Calculated properties

layered hexagonal (held flat) GaN with Zr on 6.25% of the cation sites and compensating vacancies on 2.08% of the cation sites, stress-free, one quasi-random Ga44Zr3N48 cell; HSE06 on r2SCAN+rVV10 geometries (remark: this method missed its lab check); calculated bandgap (counting any defect levels): 2.63 eV
zinc blende Al0.67Sc0.33N with Ca on 2.08% of the cation sites and Hf on 2.08% of the cation sites, stress-free, one quasi-random Al30Sc16HfCaN48 cell; HSE06 on r2SCAN+rVV10 geometries (remark: this method missed its lab check); calculated bandgap (counting any defect levels): 3.47 eV
a 7-layer stack of MoS2 in AbA BcB CaC AbA BcB CaC AbA stacking, sites lettered from the bottom, anions in capitals; HSE06 on r2SCAN+rVV10 geometries (remark: not checked against measurements); calculated bandgap: 1.31 eV
barium-doped ZrO₂ in the polar Pca2_1 phase, Ba on 3.12% of cation sites with compensating V_O on 1.56% of O sites, (111) film, -2% biaxial strain, one Zr₃₁BaO₆₃ SQS; HSE06 on r2SCAN+rVV10 geometries (remark: not checked against measurements); calculated bandgap (counting any defect levels): 5.27 eV
strontium-doped ZrO₂ in the polar Pca2_1 phase, Sr on 3.12% of cation sites with compensating V_O on 1.56% of O sites, (001) epitaxial film, biaxial strain of -3%, alloy modelled by one Zr₃₁SrO₆₃ SQS, spatially uniform switching via a tetragonal structure; HSE06 on r2SCAN+rVV10 geometries; calculated bandgap (at the transition state): 5.24 eV
polar orthorhombic ZrO₂ with Ti substituting for 6.25% of the cations, coherent with the (001) plane of the polar phase at +1% biaxial strain, in its own most stable orientation, one SQS supercell (Zr₃₀Ti₂O₆₄); HSE06 on r2SCAN+rVV10 geometries (remark: not checked against measurements); calculated bandgap (counting any defect levels): 4.72 eV
scandium-doped wurtzite AlN (16.7% of cation sites), (0001) film, +3% biaxial strain, one Al₄₀Sc₈N₄₈ SQS; GGA-PBEsol (remark: the same calculation in HSE06 missed its lab check); calculated bandgap (counting any defect levels): 3.13 eV
polar orthorhombic (Pca21) Hf0.5Zr0.5O2 with Mg on 3.12% of the cation sites and compensating vacancies on 1.56% of the O sites, (001) film at +2% biaxial strain, one quasi-random Zr16Hf15MgO63 cell, uniform polarization reversal with the polar and spacer layers swapping roles; HSE06 on r2SCAN+rVV10 geometries; calculated bandgap (at the transition state): 5.26 eV
perovskite-type SrTiO₃ co-doped on the Sr sublattice with 1 La and 1 Na per 8 formula units, most stable of the configurations tested, unstressed, C2 space group; HSE06 on r2SCAN+rVV10 geometries (remark: not checked against measurements); calculated bandgap: 3.57 eV
Sn:HfO₂, monoclinic P21/c, with Sn on 6.25% of cation sites and uncompensated V_O on 3.12% of O sites, stress-free, Hf₃₀Sn₂O₆₂ SQS supercell, one configuration; HSE06 on r2SCAN+rVV10 geometries (remark: not checked against measurements); calculated bandgap (counting any defect levels): 4.02 eV
wurtzite Al0.75Sc0.25N with Zn on 8.33% of the cation sites and Si on 8.33% of the cation sites, stress-free, one quasi-random Al28Sc12Si4Zn4N48 cell; HSE06 on r2SCAN+rVV10 geometries (remark: this method missed its lab check); calculated bandgap (counting any defect levels): 3.78 eV
yttrium-doped wurtzite Ga₀.₇₅Sc₀.₂₅N (12.5% of cation sites), stress-free, Ga₃₀Sc₁₂Y₆N₄₈ SQS supercell, one configuration; DFT-LDA (remark: the same calculation in HSE06 missed its lab check); calculated bandgap (counting any defect levels): 2.36 eV
HfO₂ in the tetragonal P42/nmc structure with Sc replacing 12.5% of the cations, charge-balanced by vacancies on 3.12% of the O sites, stress-free, Hf₂₈Sc₄O₆₂ SQS supercell, one configuration; HSE06 on r2SCAN+rVV10 geometries (remark: not checked against measurements; the tetragonal cell is distorted, and is tetragonal only on average); calculated bandgap (counting any defect levels): 5.99 eV
antipolar Pbca HfO₂ doped with 75 cat.% Zr that successively fills adjacent cation planes perpendicular to the b axis of the polar phase, fully relaxed Zr₂₄Hf₈O₆₄ supercell; HSE06 on r2SCAN+rVV10 geometries; calculated bandgap (counting any defect levels): 5.58 eV
rutile TiO2 with 1 Al for Ti and 1 Ta for Ti in 8 formula units, lowest arrangement found, (101) film clamped to the lattice of RuO2, space group P1; HSE06 on r2SCAN+rVV10 geometries (remark: not checked against measurements; for one orientation of the dopants); calculated bandgap: 3.62 eV
antipolar orthorhombic (Pbca) ZrO2 with Ti on 37.5% of the cation sites, stress-free, one quasi-random Zr20Ti12O64 cell; GGA-PBEsol (remark: not checked against measurements); calculated bandgap (counting any defect levels): 2.49 eV
rock salt GaN with Zn on 4.17% of the cation sites and Nb on 2.08% of the cation sites, stress-free, one quasi-random Ga45Zn2NbN48 cell; DFT-LDA (remark: the same calculation in HSE06 missed its lab check); calculated bandgap (counting any defect levels): 0.37 eV
layered hexagonal GaN alloyed with Sc (50% of the cation sublattice), flat layers imposed, on a wurtzite-phase (0001) template at -2% epitaxial strain, single quasirandom Ga₂₄Sc₂₄N₄₈ supercell; DFT-LDA (remark: the same calculation in HSE06 missed its lab check); calculated bandgap (counting any defect levels): 1.42 eV
monoclinic HfO₂, space group P21/c, doped with calcium (6.25% of cation sites) and containing 3.12% compensating oxygen vacancies, stress-free, Hf₃₀Ca₂O₆₂ SQS supercell, one configuration; HSE06 on r2SCAN+rVV10 geometries (remark: not checked against measurements); calculated bandgap (counting any defect levels): 5.11 eV
perovskite superlattice with SrTiO₃ and LaScO₃ layered parallel to the (111) plane, 3/1 cation-layer period, stress-free, P1 symmetry; HSE06 on r2SCAN+rVV10 geometries (remark: not checked against measurements; its symmetry isn't settled); calculated bandgap: 4.14 eV
yttrium and titanium co-doped monoclinic ZrO₂ (P21/c) on 6.25% and 3.12% of cation sites respectively, with 1.56% of O sites vacant for charge compensation, stress-free, Zr₂₉Y₂TiO₆₃ SQS supercell, one configuration; HSE06 on r2SCAN+rVV10 geometries (remark: not checked against measurements); calculated bandgap (counting any defect levels): 4.37 eV
polar orthorhombic (Pca21) ZrO2 with Al on 12.5% of the cation sites and Nb on 12.5% of the cation sites, stress-free, one quasi-random Zr24Al4Nb4O64 cell, lowest unconstrained path found for polarization reversal in 32 formula units; HSE06 on r2SCAN+rVV10 geometries; calculated bandgap (at the transition state): 4.46 eV
P42/nmc Hf₀.₅Zr₀.₅O₂ containing 1.56% uncompensated V_O per O site, stress-free, Hf₁₆Zr₁₆O₆₃ SQS supercell, one configuration; GGA-PBEsol (remark: not checked against measurements); calculated bandgap (counting any defect levels): 1.29 eV
wurtzite AlN with Be on 8.33% of the cation sites and Hf on 8.33% of the cation sites, stress-free, one quasi-random Al40Be4Hf4N48 cell; HSE06 hybrid DFT (remark: this method missed its lab check); calculated bandgap (counting any defect levels): 4.06 eV